Formula; Space group; Case; Functional; Remark; Result
V2NiRh; Cmcm; -; HSE; doubtful: it includes the strain energy of another functional's geometry; energy of formation -0.3 eV per atom
tetragonal AlB4N5; I-4; +3% [001] uniaxial strain; PET-MAD-S 1.6 (machine-learned potential); -; volume 7 Å³ per atom